1. SiO2 on Si3N4, N vacancy (charge -3; 5.8 Å into the amorphous Si3N4 from the interface; nearest its centre are Si at 1.7 Å, Si at 1.9 Å and N at 2.5 Å) in a stack: PBEsol on HSE06 geometries (remark: atoms' shifts narrowly missed their lab check; one small model of the interface; atoms move off their sites) defect-induced N 1s XPS binding energy shift in the initial-state approximation for the one atom of the higher-valued of 2 types located 3.4 Å from the center of the defect -0.86 eV, defect-induced initial-state Si 2p CLS of a single atom at 3.5 Å from the centre of the defect -0.80 eV, defect-induced initial-state N 1s CLS of a single atom at 3.5 Å from the centre of the defect -1.75 eV, defect-induced Si 2p core-level binding energy shift (initial-state approximation, single atom at 3.7 Å from the defect centre, lower-valued of 2 groups there) -3.04 eV, defect-induced Si 2p XPS binding energy shift in the initial-state approximation for the one atom of the higher-valued of 2 types located 3.7 Å from the center of the defect -1.22 eV